Calculated properties

Ni3IrSi2 in #26, neutral silicon vacancy (next to 4 Ir and 5 Ni), 24 atoms per supercell, pure elements as reference by r²SCAN -> formation energy E_f 3.09 eV
La4RuCu2Au in Pmm2 by r²SCAN -> mass per unit volume 7.973 g/cm³, ⟨dNN⟩ 2.804 Å, lattice parameter a 4.062 Å, b-axis length 4.688 Å, c 10.72 Å, mean nearest-neighbour (NN) distance of copper for a coordination number of 2 2.700 Å